DFT results

When the (11-20) surface plane of ordered Ge0.5Si0.5C in R3m, No. 160 (4.7 Å layer with hydrogen surface passivation) is calculated with HSE06@PBE, the ionization energy is 5.60 eV.